Simulation summary

LDA (VWN) run on MnFeGe [Pmmn] finished: density of states within about 0.2 eV of the Fermi energy = 0.660 states/eV per atom, DOS spin polarization near E_F = -39.86 %, maximum atom-resolved spin moment = 2.566 μ_B
SCAN run on MgTlO6Cl [P312] finished: density of states within about 0.2 eV of the Fermi energy = 0.453 states/eV per atom
LAK run on W₂CoPt [Pmmm], constrained to the W₂IrPt lattice finished: density of states within about 0.2 eV of the Fermi energy = 0.623 states/eV per atom, average v_F = 4.423 10⁵ m/s, DOS spin polarization near E_F = -10.24 %, maximum atom-resolved spin moment = 1.741 μ_B
HSE run on MgSc₂N [P6₃/mmc], ε_biax = -3% in the (0001) plane finished: density of states within about 0.2 eV of the Fermi energy = 0.670 states/eV per atom
GGA-PBEsol run on zincblende cobalt mononitride finished: density of states within about 0.2 eV of the Fermi energy = 0.705 states/eV per atom, average v_F = 5.068 10⁵ m/s
GGA-PBEsol run on MgYRh₂Ga₂ [P3̄m1] finished: density of states within about 0.2 eV of the Fermi energy = 0.330 states/eV per atom, G_Hill = 54.77 GPa, isotropic Young's modulus in the Voigt–Reuss–Hill (VRH) scheme = 140.8 GPa, elastic stiffness constant C11 = 222.9 GPa, elastic stiffness constant C12 = 89.42 GPa, elastic stiffness constant C13 = 66.76 GPa
GGA-PBEsol run on Y₂Pt₆Al [C2/m] finished: density of states within about 0.2 eV of the Fermi energy = 0.442 states/eV per atom
rMS-RPBEl run on CoNiCu [P3m1], pressurized to 12 GPa finished: density of states within about 0.2 eV of the Fermi energy = 0.914 states/eV per atom, average v_F = 3.446 10⁵ m/s, DOS spin polarization near E_F = -66.02 %, maximum atom-resolved spin moment = 1.788 μ_B
DFT-LDA run on RuCoAg₂Al₆ [P3m1], ε_biax = -3.6% in the (101̄0) plane finished: density of states within about 0.2 eV of the Fermi energy = 0.350 states/eV per atom
GGA-PBEsol run on V₄GaPb [P4/mmm] finished: density of states within about 0.2 eV of the Fermi energy = 0.665 states/eV per atom
vdW-DF2 run on Al2LaSi2 [P4/mmm] (remark: doubtful) finished: density of states within about 0.2 eV of the Fermi energy = 0.447 states/eV per atom
r2SCAN+SOC run on AgZnBi [C2/m] finished: density of states within about 0.2 eV of the Fermi energy = 0.274 states/eV per atom
vdW-DF-cx run on Mg₂ScAs₂ [P3̄m1] finished: density of states within about 0.2 eV of the Fermi energy = 0.446 states/eV per atom
PBEsol+SOC run on Cs₂UI₆ [Fm3̄m] (remark: doubtful) finished: density of states within about 0.2 eV of the Fermi energy = 0.737 states/eV per atom
GGA-PBEsol run on Li₂RhGa [F4̄3m], ε_biax = +2.4% in the (001) plane, all other strains zero finished: density of states within about 0.2 eV of the Fermi energy = 0.346 states/eV per atom, average v_F = 7.444 10⁵ m/s, energy difference ΔE with respect to the unstrained lattice = 8.608 meV atom⁻¹, average in-plane stress (tensile positive) = 4.198 GPa
r²SCAN run on WC-type niobium mononitride [P6̄m2] finished: density of states within about 0.2 eV of the Fermi energy = 0.089 states/eV per atom